First-principles data

wurtzite AlN(0001) film sandwiched between two W(110) electrodes under short-circuit boundary conditions, 8 cation planes thick, bcc W strained to fit the film, abrupt single-domain model, polarized from bottom to top, with one N vacancy in the layer of cation plane 5 from the bottom, one per 42 Å², neutral cell, planes counted from the interface that the polarization points away from / r2SCAN+rVV10 (remark: not checked against measurements) / out-of-plane polar cation-anion offset in cation plane 1 0.54 Å / out-of-plane polar cation-anion offset in cation plane 2 0.54 Å / out-of-plane polar cation-anion offset in cation plane 3 0.54 Å / out-of-plane polar cation-anion offset in cation plane 4 0.54 Å / out-of-plane polar cation-anion offset in cation plane 6 0.65 Å / out-of-plane polar cation-anion offset in cation plane 7 0.65 Å
wurtzite Al<sub>0.67</sub>Sc<sub>0.33</sub>N(0001) film sandwiched between two Pd(001) electrodes under short-circuit boundary conditions, 8 cation monolayers, alloy ordered with zigzag chains of the minor cation, misfit taken up by straining the fcc Pd, atomically abrupt interfaces, no domain walls, numbering starts at the interface with negative polarization charge / r2SCAN+rVV10 (remark: not checked against measurements; the electrode is strained by up to 6.7%; an electrode reconstructed) / out-of-plane polar cation-anion offset in cation plane 1 0.42 Å / out-of-plane polar cation-anion offset in cation plane 2 0.48 Å / out-of-plane polar cation-anion offset in cation plane 3 0.48 Å / out-of-plane polar cation-anion offset in cation plane 4 0.48 Å / out-of-plane polar cation-anion offset in cation plane 5 0.49 Å / out-of-plane polar cation-anion offset in cation plane 6 0.48 Å
wurtzite Zn<sub>0.67</sub>Mg<sub>0.33</sub>O(0001) film sandwiched between two Rh(111) electrodes under short-circuit boundary conditions, 8 cation monolayers, alloy ordered with zigzag chains of the minor cation, misfit taken up by straining the fcc Rh, atomically abrupt interfaces, no domain walls, numbering starts at the interface with negative polarization charge / r2SCAN+rVV10 (remark: not checked against measurements) / out-of-plane polar cation-anion offset in cation plane 1 0.57 Å / out-of-plane polar cation-anion offset in cation plane 2 0.62 Å / out-of-plane polar cation-anion offset in cation plane 3 0.62 Å / out-of-plane polar cation-anion offset in cation plane 4 0.62 Å / out-of-plane polar cation-anion offset in cation plane 5 0.62 Å / out-of-plane polar cation-anion offset in cation plane 6 0.62 Å
ferroelectric orthorhombic (Pca2_1) Hf<sub>0.5</sub>Zr<sub>0.5</sub>O<sub>2</sub>(001) sandwiched between short-circuited Si-terminated CoSi<sub>2</sub>(001) electrodes, 8 cation planes thick, ordered alloy, fluorite-type CoSi2 strained to fit the film, abrupt single-domain model, polarization counted from cubic fluorite, with 1/2 O added for each outermost cation at its top interface, polarized away from the top interface, planes counted from the interface that the polarization points away from / r2SCAN+rVV10 (remark: not checked against measurements; the electrode is strained by up to 5.1%) / out-of-plane polar cation-anion offset in cation plane 1 0.17 Å / out-of-plane polar cation-anion offset in cation plane 2 0.23 Å / out-of-plane polar cation-anion offset in cation plane 3 0.25 Å / out-of-plane polar cation-anion offset in cation plane 4 0.25 Å / out-of-plane polar cation-anion offset in cation plane 5 0.25 Å / out-of-plane polar cation-anion offset in cation plane 6 0.26 Å
a shorted capacitor of wurtzite Al0.86B0.14N (0001) between W-ended WN(0001) electrodes, 8 cation planes thick, ordered alloy with zigzag chains of the rarer cation, NiAs-type WN strained to fit the film, single domain, planes counted from the interface that the polarization points away from / r2SCAN+rVV10 (remark: not checked against measurements; the electrode is strained by up to 5.5%; an interface reacted) / out-of-plane polar cation-anion offset in cation plane 1 0.61 Å / out-of-plane polar cation-anion offset in cation plane 2 0.56 Å / out-of-plane polar cation-anion offset in cation plane 3 0.56 Å / out-of-plane polar cation-anion offset in cation plane 4 0.56 Å / out-of-plane polar cation-anion offset in cation plane 5 0.56 Å / out-of-plane polar cation-anion offset in cation plane 6 0.57 Å